Simulation summary

Crystal & Space group & System & Theory & Remark & Result \\
\hline
SrTiO$_3$/BaZrO$_3$ superlattice (perovskite structure, (110) orientation) & - & 1 and 1 cation planes in turn, stress-free, space group Fmm2, pseudocubic axes a ≤ b & LDA & not checked against measurements; the cell is polar, so this may be a frozen ferroelectric's response; omits the quantum motion that keeps real SrTiO3 non-polar & ionic polarization from formal charges 22.9 μC/cm² \\
gas-phase reaction InH2(SMe) → InH + MeSH & - & - & transition-state theory on ωB97M-V//PBE0-D3(BJ) & not checked against measurements & log10 of the high-pressure rate constant in s⁻¹ (200 °C) -8.6; log10 of the high-pressure rate constant in s⁻¹ (300 °C) -4.8; log10 of the high-pressure rate constant in s⁻¹ (400 °C) -2.1 \\
aqueous [Ru(C$_{10}$H$_8$N$_2$)(H$_2$O)$_4$]³⁺ ion & - & octahedral, doublet, ligand bound by 2 ring N; ligand, in any protonation state: 2,2′-bipyridine & B3LYP-D4/C-PCM with no outer waters & - & highest harmonic wavenumber 3784 cm-1 \\
Ru & P6$_3$/mmc, #194 & Mn substituting for Ru at the I1 intrinsic stacking fault on (0001) & PBEsol on r2SCAN geometries & not checked against measurements; this method finds another magnetic state & segregation energy (on the site nearest the fault plane, negative if bound) 0.010 eV \\
clean Cu(111) & - & ordered monolayer of the alkyne C14H26 (R-C≡CH → RCC* + ½ H2, R = dodecyl), coverage 3.64 molecules nm⁻², 1 per surface cell & rev-vdW-DF2 & this kind of calculation missed its lab check; such changes were mostly too negative & change in work function on coating -1.73 eV \\
a-HfO$_2$ (initially 6.7 OH/nm²) with 6.7 OH/nm² replaced by Cl & - & reaction OH(surface) + 1/2 Cl2(g) → Cl(surface) + 1/2 O2(g) + 1/2 H2(g), 1.20 nm² surface cell & RPBE//r2SCAN+rVV10 & not checked against measurements; a rebuilt layer, which a real surface needn't reach; one patch of a glass that a learned potential made & mean reaction energy (from zero up to this coverage) 1.41 eV \\
amorphous ternary oxide containing gallium and zinc in a mole ratio of 1 to 2 & - & Zn atom (bonded to 3 O and 1 H; to 4 O without the defect; 1.56 Å from the defect) at an O vacancy holding one H (charge -1; as H on metal; the missing O was bonded to 2 Ga and 1 Zn; nearest metals Zn at 1.6 Å, Ga at 1.8 Å, Zn at 3.0 Å, Ga at 3.2 Å and Zn at 3.3 Å) & r2SCAN & not checked against measurements; a learned potential made the glass; metals trap two of the electrons, and in HSE06 such forms are almost never as stable as charge +1; without the cell's charged background, about 0.2 eV higher per unit of positive charge; with the core hole its sign may differ & initial-state Zn 1s binding-energy shift (relative to its element's mean in the defect-free film) 0.96 eV; initial-state Zn 1s binding-energy shift (relative to the same atom without the defect) 0.26 eV \\
GaP & - & native P interstitial ($\mathrm{P_{i}}$), charge +1, Cs symmetry, local vibrational mode: the 2nd highest of 6 found about its light atoms, mainly a stretch of Ga-P & HSE06 at r2SCAN's lattice & further local modes may be missing & harmonic wavenumber (64-site cell, one k-point) 467 cm-1 \\
Al vacancy on Al-terminated A15 Mo3Al(210) & - & unreconstructed surface, lowest-energy termination & PBEsol & the same calculation in r2SCAN missed its lab check on pure metals' adatoms; this ideal face wouldn't be stable in equilibrium & migration barrier (along [001]) 1.90 eV; activation energy of diffusion, formation plus migration (along [001], stoichiometric crystal at 300 °C) 3.10 eV \\
pristine C54-TiSi$_2$(001) & - & inhibitor layer of ethanol (bound by EtOH → C2H5O* + H*), 1.57 nm² supercell & RPBE//r2SCAN+rVV10 & r2SCAN+rVV10 missed its lab check on layers' densities and losses; the slab has a lower form & reaction energy per added molecule (from 3.8 to 4.5 per nm²) -0.30 eV; reaction energy per added molecule (from 4.5 to 5.1 per nm²) 0.19 eV; reaction energy per added molecule (from 5.1 to 5.7 per nm²) 0.92 eV \\
polar o-ZrO$_2$ with 6.25% of the cations replaced by Yb and 1.56% of the O sites left vacant as compensation & - & zero external stress, single Zr$_{30}$Yb$_2$O$_{63}$ SQS cell, concerted ferroelectric switching by O migration across the cation layers via Pbcm & r2SCAN+rVV10 & this method missed its lab check; real films switch at far lower fields & intrinsic coercive field from the path's steepest slope (forward) 15.3 MV/cm; intrinsic coercive field from the path's steepest slope (backward) 14.1 MV/cm \\
W single atom + V_S(top) + V_S(bottom), nearest pair, in free-standing 1T-SnS$_2$ monolayer & - & - & r2SCAN+rVV10 & this method missed its lab check; a lower state that displaces an atom of the sheet isn't counted & binding energy (at its deepest site, against the free atom, positive if bound) 6.61 eV; energy relative to bulk W (at its deepest site) 1.75 eV; energy relative to an adatom on the pristine sheet (at its deepest site) -1.54 eV \\